r²SCAN+rVV10 run on monoclinic In3SbTe6 [P2_1/m, No. 11] finished: stiffness coefficient c46 = 5.9 GPa
r²SCAN run on W2Ru3Ir3 [Pm] finished: stiffness coefficient c11 = 679 GPa, stiffness coefficient c12 = 191 GPa, stiffness coefficient c13 = 201 GPa, stiffness coefficient c22 = 739 GPa, stiffness coefficient c23 = 200 GPa, stiffness coefficient c33 = 660 GPa
r²SCAN run on tetragonal AgPd4Mg5 [P4/mmm, No. 123] finished: stiffness coefficient c11 = 104 GPa, stiffness coefficient c12 = 93.9 GPa, stiffness coefficient c13 = 83.7 GPa, stiffness coefficient c33 = 114 GPa, stiffness coefficient c44 = 60.7 GPa, stiffness coefficient c66 = 52.4 GPa
r²SCAN+rVV10 run on C22H22Cl2S2 [P-1] finished: stiffness coefficient c45 = 1.4 GPa, stiffness coefficient c46 = -1.2 GPa, stiffness coefficient c56 = -3.0 GPa
r²SCAN+rVV10 run on monoclinic PtPdTe4 [P2/m, No. 10] finished: stiffness coefficient c11 = 61.6 GPa, stiffness coefficient c12 = 36.4 GPa, stiffness coefficient c13 = 36.1 GPa, stiffness coefficient c22 = 146 GPa, stiffness coefficient c23 = 45.7 GPa, stiffness coefficient c33 = 140 GPa
r²SCAN+rVV10 run on orthorhombic Sc3Te4 [Cmmm, No. 65] finished: stiffness coefficient c44 = 28.5 GPa, stiffness coefficient c55 = 47.4 GPa, stiffness coefficient c66 = 28.2 GPa
r²SCAN run on monoclinic Ni3GeS4 [C2, No. 5] finished: stiffness coefficient c46 = -2.6 GPa
r²SCAN run on orthorhombic Zn2Ho [Imma, No. 74] finished: stiffness coefficient c44 = 44.4 GPa, stiffness coefficient c55 = 60.6 GPa, stiffness coefficient c66 = 42.9 GPa
r²SCAN run on tetragonal ZnRh5Mn2B2 [P4/mbm, No. 127] finished: stiffness coefficient c11 = 315 GPa, stiffness coefficient c12 = 148 GPa, stiffness coefficient c13 = 139 GPa, stiffness coefficient c33 = 387 GPa, stiffness coefficient c44 = 104 GPa, stiffness coefficient c66 = 94.4 GPa
r²SCAN run on YRuIrSi2 [I-4m2] finished: stiffness coefficient c11 = 324 GPa, stiffness coefficient c12 = 131 GPa, stiffness coefficient c13 = 98.9 GPa, stiffness coefficient c33 = 283 GPa, stiffness coefficient c44 = 98.7 GPa, stiffness coefficient c66 = 144 GPa
r²SCAN+rVV10 run on orthorhombic GaGeBr [Cmcm, No. 63] finished: stiffness coefficient c44 = 20.7 GPa, stiffness coefficient c55 = 16.6 GPa, stiffness coefficient c66 = 13.5 GPa
r²SCAN run on monoclinic IrCa6Sr [C2/c, No. 15] finished: stiffness coefficient c46 = 1.1 GPa
r²SCAN+rVV10 run on monoclinic C8H12BrN3O3S [P2_1, No. 4] finished: stiffness coefficient c11 = 19.4 GPa, stiffness coefficient c12 = 16.1 GPa, stiffness coefficient c13 = 14.3 GPa, stiffness coefficient c22 = 33.5 GPa, stiffness coefficient c23 = 13.2 GPa, stiffness coefficient c33 = 26.0 GPa
r²SCAN+U run on monoclinic CrCsP2O7 [P2_1/c, No. 14] finished: stiffness coefficient c46 = -1.7 GPa
r²SCAN run on monoclinic Mo2InBi3O12 [C2/c, No. 15] finished: stiffness coefficient c44 = 30.1 GPa, stiffness coefficient c55 = 33.0 GPa, stiffness coefficient c66 = 37.5 GPa, stiffness coefficient c15 = -20.1 GPa, stiffness coefficient c25 = -0.5 GPa, stiffness coefficient c35 = -15.8 GPa
r²SCAN run on monoclinic TlK2Rb3F6 [C2/m, No. 12] finished: stiffness coefficient c44 = 24.9 GPa, stiffness coefficient c55 = 12.6 GPa, stiffness coefficient c66 = 11.1 GPa, stiffness coefficient c15 = 6.5 GPa, stiffness coefficient c25 = -3.6 GPa, stiffness coefficient c35 = -3.1 GPa
r²SCAN run on Pd5Pt5Al2 [C2/m] finished: stiffness coefficient c46 = -0.2 GPa
r²SCAN+rVV10 run on triclinic C22H24N4O4Zn [P-1, No. 2] finished: stiffness coefficient c45 = 1.1 GPa, stiffness coefficient c46 = 0.7 GPa, stiffness coefficient c56 = -0.5 GPa
r²SCAN run on monoclinic Sn4Ag2La3 [C2/m, No. 12] finished: stiffness coefficient c44 = 31.3 GPa, stiffness coefficient c55 = 24.9 GPa, stiffness coefficient c66 = 52.7 GPa, stiffness coefficient c15 = -4.5 GPa, stiffness coefficient c25 = 5.2 GPa, stiffness coefficient c35 = -13.6 GPa
r²SCAN run on trigonal Zn2Pt2ScSr [P-3m1, No. 164] finished: stiffness coefficient c11 = 132 GPa, stiffness coefficient c12 = 99.4 GPa, stiffness coefficient c13 = 47.0 GPa, stiffness coefficient c33 = 92.6 GPa, stiffness coefficient c44 = 23.0 GPa, stiffness coefficient c14 = 1.9 GPa
r²SCAN run on monoclinic Pd2CuTe4 [C2/m, No. 12] finished: stiffness coefficient c44 = 20.0 GPa, stiffness coefficient c55 = 21.2 GPa, stiffness coefficient c66 = 29.0 GPa, stiffness coefficient c15 = -0.5 GPa, stiffness coefficient c25 = -8.4 GPa, stiffness coefficient c35 = -11.1 GPa
r²SCAN run on monoclinic Sm3Si2O6Cl5 [C2/m, No. 12] finished: stiffness coefficient c44 = 14.0 GPa, stiffness coefficient c55 = 40.6 GPa, stiffness coefficient c66 = 17.0 GPa, stiffness coefficient c15 = -2.5 GPa, stiffness coefficient c25 = -3.2 GPa, stiffness coefficient c35 = -0.1 GPa
r²SCAN run on tetragonal Sr5Ge2Si [I4/mcm, No. 140] finished: stiffness coefficient c11 = 64.9 GPa, stiffness coefficient c12 = 14.9 GPa, stiffness coefficient c13 = 22.2 GPa, stiffness coefficient c33 = 49.0 GPa, stiffness coefficient c44 = 23.3 GPa, stiffness coefficient c66 = 31.2 GPa
r²SCAN run on orthorhombic Ag4Sc3Ge2Si2 [Immm, No. 71] finished: stiffness coefficient c11 = 175 GPa, stiffness coefficient c12 = 75.6 GPa, stiffness coefficient c13 = 65.7 GPa, stiffness coefficient c22 = 164 GPa, stiffness coefficient c23 = 75.2 GPa, stiffness coefficient c33 = 188 GPa